First-principles data

HISS+SOC gives the B$_4$PAs$_2$Sb(010) surface in No. 8 (5.1 Å film) an electron affinity χ of 5.79 eV. r2SCAN meta-GGA predicts that the (010) surface of TaTe2Br2 in C2/m (12.5 Å film) (remark: doubtful: it includes the strain energy of another functional's geometry) has a surface energy σ of -0.03 J/m^2. HSE06 hybrid DFT predicts that C substituting for F (2-fold site) in CaAg5F8 in I-4 (1 in 16) has an electronic DOS in a window of about ±0.4 eV centered on the Fermi energy of 0.112 states/eV per atom. HSE06 hybrid DFT gives Nb in Cccm a calculated VBM–CBM gap of 0.00 eV. As measured, Nb (phase not stated) has a band gap of 0 eV (a metal, no gap). sX-LDA gives an As atom occupying a Se lattice site ($\mathrm{As_{Se}}$) (site 3 of 7) in Mg$_2$Cd$_4$HgSe$_7$ in No. 160 (1 in 28) (remark: doubtful) a calculated width of the largest electronic gap close to E$_F$ of 0.776 eV, a M$_{tot}$ per cell of 0.000 μ_B and a largest atomic spin magnetic moment of 0.000 μ_B. BEEF-vdW gives a neutral missing O atom ($\mathrm{V_{O}}$) in La$_4$Sn$_2$O in No. 11 (28-atom cell, from the pure elements) (remark: doubtful: it includes the strain energy of another functional's geometry) a formation enthalpy of 5.76 eV. GGA-PBEsol predicts that the Hf$_3$ZrC$_2$Sn$_2$(11$\bar{2}$0) surface in No. 156 (5.0 Å film) has a surface energy σ of 2.24 J/m^2. PBEsol+D3(BJ) predicts that an Al atom occupying a Cu lattice site ($\mathrm{Al_{Cu}}$) in chalcopyrite CuGaS$_2$ (1 in 10) (remark: doubtful: it includes the strain energy of another functional's geometry) has a substitutional energy of 1.75 eV. HSE12s predicts that the SrIrCoB$_2$(100) surface in No. 119 (5.6 Å film) (remark: doubtful: it includes the strain energy of another functional's geometry) has a surface energy σ of 2.17 J/m^2. MACE-MPA-0 (machine-learned potential) gives the CrCo$_5$(010) surface in No. 8 (4.9 Å film) a surface energy σ of 2.59 J/m^2. HSE06 hybrid DFT predicts that TaPt$_6$Ga in No. 123 has an electronic DOS in a window of about ±0.4 eV centered on the Fermi energy of 0.178 states/eV per atom. HSE06 hybrid DFT predicts that the (10-10) surface of KNa2 in P63/mmc (6.3 Å film) has an electronic DOS in a window of about ±0.2 eV centered on the Fermi energy of 0.574 states/eV per atom. MACE-MPA-0 (machine-learned potential) predicts that a neutral missing Ni atom ($\mathrm{Va_{Ni}}$) in VNi$_2$Ga in No. 194 (32-atom cell, from the pure elements) has a formation enthalpy of 1.18 eV. HSE06 hybrid DFT predicts that YMn3Al4O12 in Im-3 (remark: not the ground state) has a lattice parameter along the a axis of 7.155 Å, a crystallographic density D$_x$ of 5.019 g/cm^3, an average nearest-neighbour interatomic distance of 1.929 Å and a mean interatomic distance between aluminum and its 6 nearest neighbouring atoms of 1.896 Å. HSE06 hybrid DFT predicts that a neutral In-on-Ir antisite in SrIr2In9 in P6/mmm (36-atom cell, from the pure elements) (remark: doubtful: it includes the strain energy of another functional's geometry) has a formation enthalpy of 2.90 eV. rVV10 gives a neutral missing S atom ($\mathrm{V_{S}}$) (site 6 of 6) in TaMoS$_3$Se in No. 156 (36-atom cell, from the pure elements) a formation enthalpy of 2.94 eV.